crystal; case; theory; remark; segregation energy ΔE_seg measured from the same defect in the bulk Si lattice (negative = attractive) [eV]
diffusion of the interstitial H along the Σ13 (510)[001] symmetric tilt grain boundary in diamond-cubic Si; charge 0; HSE06; not checked against measurements; -0.77